Simulation summary

| Crystal | Symmetry | Case | Method | DOS within ~0.2 eV of E_F [states/eV per atom] | G_Hill [GPa] | Modulus of elasticity (Hill average) [GPa] | c11 [GPa] | c12 [GPa] | c13 [GPa] |
|---|---|---|---|---|---|---|---|---|---|
| tetragonal TaPt6Sn | P4/mmm, tetragonal | at the lattice parameters of TaPt6Ga | r²SCAN | 0.464 | 97.01 | 262.9 | 423.2 | 237.9 | 249.4 |